Crystal & Space group & Functional & Remark & Formation energy per atom [eV atom⁻¹] \\
\hline
AgBiW$_2$O$_8$ & C2/m, monoclinic & PBEsol & - & -1.8 \\
LiH$_4$PCO$_3$ & P2$_1$/c, monoclinic & SCAN+rVV10 & doubtful: it includes the strain energy of another functional's geometry & -1.4 \\
In$_2$TeS$_4$ & I4/m, tetragonal & PET-OMat-S (machine-learned potential) & - & -0.4 \\
Ti$_3$Pd$_7$ & C2/m, monoclinic & PET-OMAD-S (machine-learned potential) & - & -0.7 \\
Mo$_{10}$B$_4$AsP & I422, tetragonal & PBEsol & - & -0.4 \\
Zr$_3$TaSi$_2$ & Fmm2, orthorhombic & rMS-RPBEl & doubtful: it includes the strain energy of another functional's geometry & -0.7 \\
Sc10Sb3As5Se2 & Pm & PET-OMAD-S (machine-learned potential) & - & -1.4 \\
Ga$_4$AlBN$_4$Sb$_2$ & Cm, monoclinic & r2SCAN & - & -0.1 \\
Nb$_4$Ag$_3$ & P6/mmm, hexagonal & HSE06 & - & 0.4 \\
CsNaMgO2 & C2/c & r2SCAN+rVV10 & doubtful: it includes the strain energy of another functional's geometry & -2.0 \\
MgRh$_2$Zn$_2$ & P4/mbm, tetragonal & PET-OMat-S (machine-learned potential) & - & -0.4 \\
Li$_3$Ag$_8$ & C2/m, monoclinic & PBEsol & - & -0.1 \\